| Crystal | Space group | Theory | Magnetic moment [μB/atom] |
|---|---|---|---|
| In₂Rh₁₅Lu₂ | #166 | r²SCAN | 0.00 |
| sulfur(VI) oxide | #14 | r²SCAN+rVV10 | 0.00 |
| TiCu₂K₂S₄ | #132 | r²SCAN+rVV10 | 0.00 |
| TaPa₃Sb₅ | #193 | r²SCAN+rVV10 | 0.38 |
| Cd2ReO4 | Imm2 | r²SCAN | 0.00 |
| rubidium iron tetrafluoride | #127 | r²SCAN | 0.00 |
| AlMoO3 | R-3 | r²SCAN+U+rVV10 | 0.00 |
| Mg₂SrP₂ | #139 | HSE06 | 0.00 |
| CsMoO2F3 | Imm2 | r²SCAN+rVV10 | 0.00 |
| Co₉H | #164 | r²SCAN | 0.00 |
| Ni₂Lu Laves phase | #227 | PBE | 0.00 |
| BiMnSe2Br | R3m | r²SCAN+rVV10 | 0.00 |